Computed values

When Cl at O's lattice site in an m-HfO2(010) stack between TiN(001) electrodes, excess O 3.7 nm⁻² (interface 1, m-HfO2 side, 10.2 Å from the electrode's surface plane, site bonded to 3 Hf, 9.4×10¹³ /cm²) is calculated with HSE06 (remark: one site in one model), the number of electrons donated to the metal gate by the defect, Bader partitioning is 0.63, the shortest bond length of the Cl atom, to Hf is 2.400 Å and the Q_Bader(Cl) is -0.69 e.
We ran optB88-vdW//rev-vdW-DF2 on the reaction Hf(NH2)CpCl3* → HfCp(NH)Cl3* + H* on Hf/N-terminated HfN(100) (remark: the same calculation in rev-vdW-DF2 missed its lab check) and found that its forward activation barrier from the adsorbed reactant is 1.07 eV.
When an O atom (bonded to 3 In; 3.30 Å from the defect) at an O vacancy (charge 0; the missing O was bonded to 1 In and 2 Ga; nearest metals Ga at 1.7 Å, Ga at 2.0 Å, In at 2.4 Å, In at 2.9 Å and Ga at 3.7 Å) in a-InGaO (In:Ga = 2:1) is calculated with HSE06 on r2SCAN geometries (remark: such values missed their lab check; a learned potential made the glass; it may ionize in a larger cell), the oxygen-17 quadrupolar coupling C_Q is 5.28 MHz.
We ran rev-vdW-DF2//r2SCAN+rVV10 on the reaction O-H* + SnMe(NMe2)3 → O-Sn(NMe2)3* + CH4 (first ligand exchange) on hydroxylated (110) face of rutile SnO2 with 4.7 terminal OH and 4.7 bridging OH per nm² (1.29 nm² surface cell) (remark: not checked against measurements; charge probably enters the slab's conduction band, so it's sensitive to the k-mesh and method; sensitive to the slab's thickness) and found that its adsorption energy before reaction (negative if bound) is -0.92 eV and its ΔE_rxn from the separated reactants to the separated products, at the most favourable site found is -1.21 eV.
When a SrTiO3–SrZrO3 perovskite superlattice with (001) orientation (1/3 SL, zero-stress cell, space group 7 (Pc), pseudocubic frame, a ≤ b) is calculated with r2SCAN+rVV10 (remark: this method missed its lab check; the cell is polar, so this may be a frozen ferroelectric's response; omits the quantum motion that keeps real SrTiO3 non-polar), the frequency of the a-polarised soft phonon is 96 cm⁻¹, the soft-mode frequency along the b axis is 96 cm⁻¹, the soft TO mode frequency for E ∥ c is 96 cm⁻¹, the relative contribution of the soft mode to the lattice dielectric constant along a is 0.09, the fractional soft-mode contribution to ε_ion along b is 0.09 and the relative contribution of the soft mode to the lattice dielectric constant along c is 0.12.
We ran optB88-vdW//rev-vdW-DF2 on Ni(CH3)Cl* on Al-terminated NiAl(100) (remark: the same calculation in rev-vdW-DF2 missed its lab check) and found that its reaction energy to form it from solid nickel and gaseous CH4, HCl and H2 is -2.45 eV.
We ran HSE06 on a Si dangling bond (backed by one Ge, one O and one Si) with added F near the interface of SiO2 on Si0.5Ge0.5(001) strained to Si (at a depth of 0.7 Å in the Si0.5Ge0.5 from interface 2) (remark: one site in one model; the site was built around H, so may be tight; a lower structure may be missing; not checked against measurements) and found that its energy gained by binding F, relative to interstitial F 8.4 Å into Si0.5Ge0.5, for E_F at the Si0.5Ge0.5 valence-band edge is 2.63 eV, its F binding energy, interstitial reference 8.4 Å into the Si0.5Ge0.5 (positive = bound), E_F at the Si0.5Ge0.5 midgap is 3.09 eV and its E_bind(F) w.r.t. F_i 8.4 Å into Si0.5Ge0.5, positive if bound, E_F at CBM(Si0.5Ge0.5) is 2.72 eV.
We ran HSE06 on an oxygen vacancy (V_O) in the vicinity of the β-Ga2O3(-201)/amorphous Al2O3 interface (interface 1, 6.0 Å deep in β-Ga2O3) (remark: one site in one model; a metastable level; this method missed its lab check) and found that its ε(+2/+1) above the β-Ga2O3 valence band maximum is 3.59 eV and its ε(+1/0) above the β-Ga2O3 valence band maximum is 2.85 eV.